First-principles data

WC gives Cu3Ag2Sn (Amm2) (+2.4% uniaxial strain along [100]) an average DOS within approximately ±0.2 eV of the Fermi level of 0.290 states/eV per atom.
PBEsol+SOC predicts that HfZrIr2Co2Tl2 (P-4m2) has a total magnetic moment per atom of 0.26 μ_B/atom.